{"compound": "Rb2CuAgZn2Se4", "space_group": "C2/m", "method": "PBEsol", "lowest optical phonon at the zone centre (negative if imaginary) [cm⁻¹]": 11.35, "mean electronic relative permittivity": 5.825, "long-wavelength refractive index (mean over directions)": 2.414}
{"compound": "Cs4Zn2SnSi", "space_group": "Amm2, #38", "method": "PBEsol", "lowest optical phonon at the zone centre (negative if imaginary) [cm⁻¹]": 31.84}